DFT results

Crystal	Space group	Case	Functional	Remark	Result
monoclinic gallium oxide	-	Ga-site Tc, charge +2, spin 1, on the Ga site with 6 O at a mean 2.00 Å, about C1 symmetry, nucleus: Tc with 6 O at 1.84 to 2.05 Å, part of the defect and with the most spin	HSE06	-	atomic spin population (Voronoi partitioning) 1.594 electrons; l = 0 projected spin population in the atom's PAW sphere 0.007 electrons; integrated p spin density inside the atomic PAW sphere 0.005 electrons; d-projected spin magnetization within the atom's PAW sphere 1.545 electrons; atomic f spin population ρ_f (PAW sphere) 0.002 electrons
baddeleyite (zirconia)	-	Zr-site Os, charge 0, spin 1, about C1 symmetry, nucleus: Os with 6 O at 1.92 to 2.15 Å, part of the defect and with the most spin	HSE06	-	atomic spin population (Voronoi partitioning) 1.526 electrons; l = 0 projected spin population in the atom's PAW sphere 0.080 electrons; integrated p spin density inside the atomic PAW sphere 0.013 electrons; d-projected spin magnetization within the atom's PAW sphere 1.507 electrons; atomic f spin population ρ_f (PAW sphere) -0.008 electrons
β-silicon carbide	-	Si-site Ru, 3C polytype, charge +1, spin 1/2, about D2d symmetry, nucleus: C with 3 Si at 1.90 to 1.92 Å and 1 Ru at 1.96 Å, 1.96 Å from the atom with the most spin, mean of 4 alike	r²SCAN on HSE06 geometries	-	atomic spin population (Voronoi partitioning) 0.026 electrons
rutile SnO2	P42/mnm	vanadium (V, which isn't a vacancy) on Sn's site, charge 0, spin 1/2, about D2h symmetry, nucleus: Sn with 6 O at 2.05 to 2.10 Å, 3.69 Å from the atom with the most spin, mean of 4 alike	HSE06	-	atomic spin population (Voronoi partitioning) 0.000 electrons
m-hafnium oxide	-	Hf-site Pd, charge +2, spin 1, about C1 symmetry, nucleus: Pd with 6 O at 1.94 to 2.10 Å, part of the defect, 2.0 Å from the atom with the most spin	DD-PBE0 on HSE06 geometries	-	atomic spin population (Voronoi partitioning) 0.069 electrons
ordered Hf0.5Zr0.5O2	#7	Hf-site Ta neighboring an O monovacancy, polar orthorhombic phase, Hf and Zr in alternate (001) planes, charge 0, spin 1/2, on the O site with 2 Hf and 2 Zr at a mean 2.19 Å, about C1 symmetry, nucleus: Hf with 6 O at 2.02 to 2.23 Å, 3.52 Å from the atom with the most spin	r²SCAN on HSE06 geometries	-	atomic spin population (Voronoi partitioning) 0.019 electrons
C	Fd-3m	Au on C's site, charge -1, spin 1, about C3v symmetry, nucleus: Au with 6 C at 1.89 to 2.54 Å, part of the defect and with the most spin	DD-PBE0 on HSE06 geometries	-	atomic spin population (Voronoi partitioning) 0.477 electrons
AlN (aluminum nitride)	-	Al-site Ti neighboring interstitial H, charge -1, spin 1/2, about Cs symmetry, nucleus: Al with 4 N at 1.83 to 1.91 Å, 3.17 Å from the atom with the most spin, mean of 2 alike	DD-PBE0 on HSE06 geometries	-	atomic spin population (Voronoi partitioning) 0.005 electrons
GaN (gallium nitride)	-	N-site P neighboring interstitial Be, charge +1, spin 1/2, about Cs symmetry, nucleus: P with 1 Be at 2.09 Å and 4 Ga at 2.24 to 2.26 Å, part of the defect, 2.09 Å from the atom with the most spin	r²SCAN on HSE06 geometries	this charge is never the stable one	atomic spin population (Voronoi partitioning) 0.034 electrons
A-lanthanum oxide	-	La-site Cr, charge -1, spin 2, about C1 symmetry, nucleus: Cr with 4 O at 2.00 to 2.11 Å, part of the defect and with the most spin	r²SCAN on HSE06 geometries	-	atomic spin population (Voronoi partitioning) 3.679 electrons
β-silicon nitride	-	Si-site Pb, charge -1, spin 1/2, about Cs symmetry, nucleus: Si with 4 N at 1.66 to 1.77 Å, 3.08 Å from the atom with the most spin, mean of 2 alike	PBEsol on HSE06 geometries	this charge is never the stable one	atomic spin population (Voronoi partitioning) 0.009 electrons
Si (silicon)	-	substitutional Au atom neighboring interstitial Na, charge -1, spin 1/2, about C1 symmetry, nucleus: Au with 4 Si at 2.33 to 2.50 Å and 1 Na at 2.57 Å, part of the defect, 2.5 Å from the atom with the most spin	r²SCAN on HSE06 geometries	-	atomic spin population (Voronoi partitioning) 0.179 electrons
GaP (gallium phosphide)	-	Ga-site Mg neighboring Ga-site Mg, charge -1, spin 1/2, about C2v symmetry, nucleus: P with 4 Ga at 2.35 to 2.37 Å, 3.76 Å from the atom with the most spin, mean of 4 alike	HSE06	probably depends on the cell's size	atomic spin population (Voronoi partitioning) 0.024 electrons; l = 0 projected spin population in the atom's PAW sphere 0.001 electrons; integrated p spin density inside the atomic PAW sphere 0.016 electrons
GaAs (gallium arsenide)	-	Ga-site Sn neighboring an As monovacancy, charge +1, spin 1/2, about Cs symmetry, nucleus: As with 4 Ga at 2.44 to 2.48 Å, 2.48 Å from the atom with the most spin, mean of 2 alike	r²SCAN on HSE06 geometries	this charge is never the stable one	atomic spin population (Voronoi partitioning) 0.057 electrons
tetragonal SrTiO3	I4/mcm	Ag on Ti's site, charge -1, spin 1, about C1 symmetry, nucleus: Ti with 6 O at 1.84 to 2.06 Å, 3.9 Å from the atom with the most spin, mean of 3 alike	r²SCAN on HSE06 geometries	some of the distortion may be the host's own	atomic spin population (Voronoi partitioning) 0.022 electrons
zinc-blende Si0.5Ge0.5	#216	Si-site Ta, an ordered alloy, charge -1, spin 1, about Td symmetry, nucleus: Si with 4 Ge at 2.40 Å, 6.8 Å from the atom with the most spin, mean of 12 alike	DD-PBE0 on HSE06 geometries	-	atomic spin population (Voronoi partitioning) 0.001 electrons